Calculated properties

According to r2SCAN meta-GGA, CdI2-type GeI₂ (space group P3̄m1, No. 164) has an electronic permittivity of 7.35.

According to r2SCAN meta-GGA, triclinic MoLiO₃ (space group P1̄, No. 2) has a magnetic moment of 0.00 μB/atom.

At the r2SCAN meta-GGA level, trigonal In₄Zr₃Sc₅N₄ (space group P3m1, No. 156) shows a magnetic moment of 0.00 μB/atom.

At the r2SCAN meta-GGA level, hexagonal Th₂K₂P₃F (space group P6̄m2, No. 187) shows a calculated band gap of 1.21 eV.

According to r2SCAN meta-GGA, trigonal Cs₃Ta₃O₁₂B₂ (space group P31m, No. 157) has a density of 6.86 g/cm³ and a cohesive energy of 6.41 eV/atom.

At the HSE06 hybrid DFT level, L-Mg₂NF shows a calculated least direct gap of 3.70 eV.

According to Boltzmann equation in r²SCAN, trigonal HfGa₅Sm₃O₁₄ (space group P3, No. 143) (temperature: 300) has a mean lattice thermal conductivity in r2SCAN at 300 K of 1.39 W/(m K), a lattice thermal conductivity in its worst direction at 300 K by the Boltzmann equation in r2SCAN of 1.19 W/(m K), a ratio of the best direction's lattice thermal conductivity to the worst's at 300 K by the Boltzmann equation in r2SCAN of 1.49, a mean width of the phonons, as a share of their frequency, in r2SCAN at 300 K of 3.4 % and a share of the lattice thermal conductivity that is tunnelling between modes at 300 K by the Boltzmann equation in r2SCAN of 37 %.

At the r2SCAN meta-GGA level, hexagonal ThNaGeH (space group P6̄m2, No. 187) shows a density of 7.39 g/cm³, an energy above competing phases of 256 meV/atom, a cohesive energy of 3.65 eV/atom and a states at Fermi level of 0.01 per eV per atom.

At the r2SCAN meta-GGA level, orthorhombic NaSCN (space group Pnma, No. 62) (remark: without LO-TO splitting) shows a highest zone-center phonon of 2112 cm-1.

At the Boltzmann equation in PET-OMat, on a structure that the potential relaxed and DFT didn't level, cubic RuNbAs (space group F4̄3m, No. 216) (temperature: 300) shows a share of the lattice thermal conductivity that is tunnelling between modes at 300 K by the Boltzmann equation in a learned potential of 0.0 %, a share of the heat-carrying phonons' scattering that is by four-phonon collisions at 300 K by the Boltzmann equation in a learned potential of 6 % and a free path beyond which half of the heat is carried at 300 K by the Boltzmann equation in a learned potential of 44.6 nm.

At the r²SCAN, from the optical spectrum level, tetragonal ScCaO₂ (space group I4₁/amd, No. 141) shows a plasma energy of the free electrons of 4.95 eV.

At the r²SCAN+rVV10 level, CsBa2GeS4Cl (space group P21/c) (remark: without LO-TO splitting) shows a highest zone-center phonon of 405 cm-1.

According to r2SCAN meta-GGA, monoclinic InZnNaTe₃ (space group Cc, No. 9) has a volume of 34.6 Å³/atom.

According to r2SCAN meta-GGA, Lu2(CN2)3 (space group R32) has a static dielectric constant of 8.5.

According to the Wannier-Mott model (on r²SCAN's masses and permittivity), monoclinic Ba₂KSbS₄ (space group Cm, No. 8) has a radius of the exciton by the Wannier-Mott model of 7.8 Å and a binding energy of the exciton by the Wannier-Mott model of 0.206 eV.

According to r2SCAN meta-GGA, orthorhombic CoSbTe (space group Pmn2₁, No. 31) has a width of the hyperbolic range of photon energy of 0.07 eV, a chroma C* of 1, a lightness L* of 77, a redness a* of 0.00, a yellowness b* of -1 and a least plasma energy over polarisations of 1.43 eV.

At the r2SCAN meta-GGA level, α-Na₂S₂ shows a formation energy of -1.00 eV/atom. In the lab, it shows a formation enthalpy of -48.1 kcal/mol for NaS (298 K).

At the HSE06 hybrid DFT level, hexagonal BN (space group P6₃/mmc, No. 194) shows a formation energy of -1.33 eV/atom. In the lab, BN (P63/mmc) shows a formation enthalpy of -254.4 kJ/mol (hexagonal, 298 K).

At the r2SCAN meta-GGA level, thenardite (Na2SO4) (space group Fddd) shows a static dielectric constant of 5.3. As measured, it has a static permittivity of 7.9 (298 K).

At the r2SCAN meta-GGA level, orthorhombic FeTeSe (space group Pmn2₁, No. 31) shows a formation energy of -0.16 eV/atom.

At the the Bethe-Salpeter equation (on r²SCAN's bands) level, monoclinic AlICl₄ (space group C2/c, No. 15) shows a binding energy of the lowest singlet exciton by the Bethe-Salpeter equation of 1.603 eV, a height of the first bright exciton above the lowest singlet of 1388 meV, a total oscillator strength of the first bright exciton of 0.16 per nm³, a best-polarised oscillator strength of the first bright exciton of 0.5 per nm³ and a height of the lowest singlet exciton above the lowest triplet of 717.1 meV.

According to HSE06 hybrid DFT, tetragonal CsLuC₂O₆ (space group I4̄m2, No. 119) (remark: without LO-TO splitting) has a highest zone-center phonon of 1597 cm-1.

According to r2SCAN meta-GGA, monazite-type ThSiO₄ has a static dielectric constant of 17.5.

At the r2SCAN meta-GGA level, Li3Sc3Ge2As (space group P-62m) shows a density of 3.97 g/cm³, an energy above competing phases of 30 meV/atom, a cohesive energy of 3.90 eV/atom and a states at Fermi level of 0.64 per eV per atom.